Calculated properties

Task: estimate the DFT-LDA result for PdCu2Sn4 (R-3m).
Answer: volume 19.7 Å³/atom

Q: What does evGW0@PBEsol give for K2AlH5 (P4/mmm)?
A: The calculated smallest direct gap is 5.264 eV.